Simulation summary

| compound | space group | case | method | mean atomic volume [Å³/atom] |
|---|---|---|---|---|
| Ga4AlPAs4 | R3m | - | GFN1-xTB (tight binding) | 23 |
| TaTi2SiC4 | P3m1 | -1.6% uniaxial strain along [0001] | HSE06 | 13 |
| potassium silver hafnium selenide (KAg<sub>3</sub>HfSe<sub>4</sub>) | P-43m, no. 215 | - | PBEsol+SOC | 29 |
| Sc<sub>2</sub>ZrGa intermetallic | Pmmm, no. 47 | - | PBEsol | 20 |